DFT results

Compound, Space group, Theory, Remark, Result
InGa2Al2P5, I-4m2, DFT-PBEsol, -, hole eff. mass (directional harmonic avg.) 0.266 m_e; isotropic shear modulus μ (Hill approximation) 44.87 GPa; Hill Young's modulus EH 113.8 GPa; C11 150.2 GPa; C12 32.99 GPa
CsAgTe, No. 187, DFT-r2SCAN, -, hole eff. mass (directional harmonic avg.) 0.272 m_e
Li3H2F, No. 164, DFT-PBEsol, -, hole eff. mass (directional harmonic avg.) 0.999 m_e; isotropic shear modulus μ (Hill approximation) 45.72 GPa; Hill Young's modulus EH 103.3 GPa; C11 112.6 GPa; C12 16.55 GPa
AgZn2GaS4, No. 121, DFT (LDA), -, hole eff. mass (directional harmonic avg.) 0.530 m_e; isotropic shear modulus μ (Hill approximation) 30.58 GPa; Hill Young's modulus EH 81.75 GPa; C11 109.3 GPa; C12 71.69 GPa; C13 70.67 GPa
Lu2Sn2O7, C2/m, DFT-r2SCAN, -, hole eff. mass (directional harmonic avg.) 2.037 m_e
Al3AsSb2, No. 115, r²SCAN+rVV10, -, hole eff. mass (directional harmonic avg.) 0.220 m_e
Ba2B2S5, No. 1, DFT-PBEsol, -, hole eff. mass (directional harmonic avg.) 1.040 m_e; isotropic shear modulus μ (Hill approximation) 8.98 GPa; Hill Young's modulus EH 23.48 GPa; maximum zone-centre vibrational frequency of the computational cell 922.7 1/cm; ν_VRH 0.307; longitudinal sound speed in the polycrystalline material 3.248 km s⁻¹
MgVI4, No. 166, r²SCAN+D3(BJ), -, hole eff. mass (directional harmonic avg.) 3.829 m_e; maximum spin magnetic moment on a single atom 2.823 μ_B
Na2InAlS4, I-4, DFT-PBEsol, -, hole eff. mass (directional harmonic avg.) 0.738 m_e; isotropic shear modulus μ (Hill approximation) 10.73 GPa; Hill Young's modulus EH 28.96 GPa; C11 69.08 GPa; C12 28.40 GPa; C13 30.33 GPa
PbGe4SSe4, No. 160, DFT-r2SCAN, -, hole eff. mass (directional harmonic avg.) 0.284 m_e; isotropic shear modulus μ (Hill approximation) 21.23 GPa; Hill Young's modulus EH 52.72 GPa; C11 92.90 GPa; C12 25.43 GPa
Al2Si2S3O3, No. 1, DFT-PBEsol, -, hole eff. mass (directional harmonic avg.) 1.164 m_e; isotropic shear modulus μ (Hill approximation) 54.96 GPa; Hill Young's modulus EH 139.4 GPa; maximum zone-centre vibrational frequency of the computational cell 850.0 1/cm; ν_VRH 0.268; longitudinal sound speed in the polycrystalline material 7.671 km s⁻¹
Hf2SnZrSe8, No. 156, DFT (LDA), -, hole eff. mass (directional harmonic avg.) 0.257 m_e
RhSc2AlS6, R-3, DFT-HSE06, -, hole eff. mass (directional harmonic avg.) 0.665 m_e; ΔH_mix relative to RhAl3S6 (R-3) and RhSc3S6 (R-3) 38.77 meV per atom
BaInGeH, P3m1, DFT-PBEsol, -, hole eff. mass (directional harmonic avg.) 0.765 m_e; isotropic shear modulus μ (Hill approximation) 32.70 GPa; Hill Young's modulus EH 78.34 GPa; C11 111.1 GPa; C12 28.49 GPa
Na2CdZnP2, No. 187, TASK, doubtful, hole eff. mass (directional harmonic avg.) 0.220 m_e
Ca3SrNb2O9, No. 164, DFT-HSE06, doubtful, hole eff. mass (directional harmonic avg.) 1.797 m_e